DFT results

CsRb3K2As2 (space group P3m1)
functional: r2SCAN+rVV10 shifted to the HSE06 gap
computed onset above band gap: 0.32 eV
onset of direct absorption at 10 per μm: 1.79 eV
direct absorption at 589 nm: 34 per μm
efficiency of an ideal solar cell 0.5 μm thick by direct absorption: 14.0 %

YMnAl5 (space group P4/mmm)
functional: r2SCAN
formation energy: -0.31 eV/atom

RaOsF6 (space group R-3m)
functional: r2SCAN
mean spins with what they induce (Os): 2 μB

YAgO3 (space group Pbcm)
functional: r2SCAN
gap slope with pressure: 9.8 meV/GPa
computed gap slope with log volume: -1.20 eV
computed least direct gap slope with log volume: -1.20 eV
hydrostatic bulk modulus: 122 GPa

Na6CdGe2 (space group C2/m)
functional: r2SCAN
electrons per atom (filled shells, Cd 4d): 9.9
band centre from the Fermi level (filled shells, Cd 4d): -9.33 eV
electrons per atom (filled shells, Ge 4s): 1.7
band centre from the Fermi level (filled shells, Ge 4s): -7.74 eV
electrons per atom (filled shells, Ge 4p): 4.0
band centre from the Fermi level (filled shells, Ge 4p): -1.42 eV

CsYNiCl6 (space group P312)
functional: HSE06
computed band gap: 4.66 eV

Dy3S2Cl5 (space group Pnma)
functional: HSE06
remark: 4f levels left out
computed band gap: 4.31 eV

FeNi6Rh (space group P-6m2)
functional: r2SCAN
elastic constant (C11): 356 GPa
elastic constant (C12): 158 GPa
elastic constant (C13): 137 GPa
elastic constant (C33): 372 GPa
elastic constant (C44): 60.2 GPa

Y3Co2B2N3 (space group I4/mmm)
functional: r2SCAN
mean Bader charge (Y): 1.94 e
mean Bader charge (Co): -0.18 e
mean Bader charge (B): 0.34 e
mean Bader charge (N): -2.05 e

YTa2Fe2 (space group I4/mmm)
functional: r2SCAN
field gradient Vzz (Fe): -0.52 ×10²¹ V/m²
field gradient's asymmetry (Fe): 0.00

AuSn (space group Fddd)
functional: r2SCAN
colour CIELAB (L*): 92
colour CIELAB (a*): 0.00
colour CIELAB (b*): 1
colour CIELAB (C*): 1

Cs2ReBr6 (space group Fm-3m)
functional: r2SCAN+rVV10
field gradient Vzz (Cs): 0.039 ×10²¹ V/m²
field gradient's asymmetry (Cs): 0.00
quadrupole coupling size (Cs): 0.0033 MHz
highest NQR line (Cs): 0.0007 MHz
field gradient Vzz (Br): 32.1 ×10²¹ V/m²
field gradient's asymmetry (Br): 0.01

Ba2PrRuO6 (space group C2/m)
functional: r2SCAN
electron density of states mass: 1.6 m_e
effective density of conduction states at 300 K: 5e+19 per cm³
distance to the next conduction band of its spin: 0.44 eV
hole mass: 3.1 m_e
hole density of states mass: 3.8 m_e
effective density of valence states at 300 K: 1.9e+20 per cm³

CsBaYCl6 (space group P-31c)
functional: r2SCAN+rVV10
mean electron effective mass: 6.20 m_e

CoSCl (space group C2/m)
functional: r2SCAN+rVV10
formation energy: -0.72 eV/atom

VAs3O9 (space group Cc)
functional: r2SCAN+U
mean electron effective mass: 45.00 m_e